Calculated properties

bare (10-10) face of GaN, B atom (in B2H6; bonded to 3 H, and to N of the surface) of reacted B2H6 (rearranged), adsorbed at an areal density of 1.01/nm² by HSE06 ΔSCF on r2SCAN+rVV10 geometries (remark: its lab check passed, but had no case like this; other products may be lower) => BE(B 1s) relative to E_vac of the surface prior to adsorption (single-line experimental calibration) 194.42 eV
Si(001) with an overlayer of HfO2, added B atom (bonded to 1 O at 1.33 Å and 2 Si at 2.04 to 2.05 Å; 1.1 Å into the Si from the interface) at a Si dangling bond (backed by two Si and one O) with B in place of the Si (charge 0; 1.1 Å into the Si from the interface) in a stack by HSE06 ΔSCF (remark: atoms' shifts narrowly missed their lab check; one small model of the interface) => B 1s BE (vs. Si VBM, calibrated to one measured peak) 189.45 eV